GGA-PBEsol gives the band of the bend of CH bonded to two C and Ru (the 2nd highest in wavenumber of 6 such; one mode per cell) at the reacting site after the step O-H* + RuCp2 → O-Ru(C5H5)* + CpH on OH-covered monoclinic HfO2(-111) (2.3 terminal OH nm⁻², 2.3 bridging OH nm⁻²) (slab model with a cell area of 1.3 nm²) (remark: such values missed their lab check in r2SCAN+rVV10; the product may have lower forms) a harmonic wavenumber of 1223 cm-1. rev-vdW-DF2 gives an ordered monolayer of the phosphonic acid C11H25O3P (R-PO(OH)2 → RPO3H* + ½ H2, R = undecyl) on adsorbate-free Pt(111) surface (coverage 3.75 molecules nm⁻², 1 per surface cell) (remark: this kind of calculation missed its lab check) a monolayer thickness (from the uncoated surface's top atom to the molecules', not counting H) of 12.6 Å. ωB97M-V/C-PCM//B3LYP-D4 predicts that the aqueous cleavage of the Sn-O bond of Sn(OH)3-OIn(OH)2(H2O) (a cluster model of an oxide of In, Ga, Zn or Sn, such as IGZO or ITO) by OH⁻ (3 further explicit waters, etchant at 1 mol/L, hydrolysis) (remark: this method missed its lab check; the metal has fewer neighbors than in many solids, so may react far more easily than its film; the metal may hold too few waters; ωB97M-V's barriers on metals are below measured ones; forms with a further bridge, which can be much lower, were left out) has a Gibbs energy barrier at 25 °C (largest rise from the reactants or any minimum reached first) of 48.9 kJ/mol and a log10 of the Eyring rate per bond in s⁻¹ (25 °C, 1 mol/L of etchant) of 4.2. r²SCAN ΔSCF on r²SCAN+rVV10 geometries predicts that an O atom (in ClMoO2; bonded to Mo, and to Zr of the surface; O-Mo 1.78 Å, O-surface Zr 2.14 Å) of reacted MoO2Cl2 (split into ClMoO2 (on O and Zr) and Cl (on Zr)) on bare, unpassivated (001) surface of the monoclinic polymorph of ZrO2 (0.93 nm⁻² coverage) (remark: not checked against measurements; the surface is metastable, as it has a lower form; other products may be lower) has a core-level O 1s binding-energy shift (relative to O bonded to Mo in gaseous MoO2Cl2) of -1.66 eV, an initial-state part of the O 1s shift (relative to O bonded to Mo in gaseous MoO2Cl2) of -0.16 eV and a final-state (screening) part of the O 1s shift (relative to O bonded to Mo in gaseous MoO2Cl2) of -1.50 eV.